Task: estimate the LAK result for NbTiSe4 (Pmn21) (remark: doubtful: it includes the strain energy of another functional's geometry).
Answer: formation energy -0.9 eV/atom

Q: What does DFT-PBEsol give for BAlAsSb (Pmm2, No. 25) (under uniaxial strain of +0.5% in the [010] direction)?
A: The lattice constant a is 3.775 Å, the lattice constant b is 3.856 Å, the lattice constant c is 5.650 Å, the density is 4.734 g/cm³, the mean distance to the nearest neighbour is 2.285 Å and the shortest distance from As to its first shell of neighbours is 2.202 Å.

Q: What does PBE+U give for MgEuCoAl3 (Pmma)?
A: The volume is 19 Å³/atom.

Task: estimate the DFT-PBEsol result for YInN2 (R-3m).
Answer: hole mass (harmonic mean over directions) 0.651 m_e, shear modulus (Hill average) 86.04 GPa, Young's modulus (Hill average) 221.3 GPa, elastic constant C11 327.7 GPa and elastic constant C12 110.3 GPa

Q: What does DFT-r2SCAN give for a 2D form of ZrSeTe?
A: The mean in-plane Young's modulus of the sheet is 55.39 N/m.

Q: What does DFT-PBEsol give for Sr2PdHgO4 (P4/mmm, No. 123)?
A: The volume is 18 Å³/atom.

Q: What does DFT-PBE give for GaAlO3 (Cm, No. 8) (+2% (100) biaxial strain, out-of-plane dimension fixed)?
A: The mean in-plane stress, positive in tension is 7.390 GPa.

Q: What does DFT-r2SCAN give for a 2D form of ZrPtS2Se2 (-0.75% equibiaxial in-plane strain) (remark: doubtful)?
A: The ionization potential is 5.7 eV.